Calculated properties

## Si in #227, ordered alloy with In substituting for 1 of 16 Si atoms, neutral Si15In cell of symmetry F-43m, in shear on (111) along [11-2], other stresses relaxed
r²SCAN results
normal strain εn across the shear plane at γ = 42%: -1.9 %

## cubic GaAs in #216, in shear on (110) along [1-10], other stresses relaxed
r²SCAN results
normal strain εn across the shear plane at γ = 42%: -9.0 %
normal strain εn across the shear plane at γ = 45.5%: -10.5 %
normal strain εn across the shear plane at γ = 49%: -12.0 %
normal strain εn across the shear plane at γ = 52.5%: -13.9 %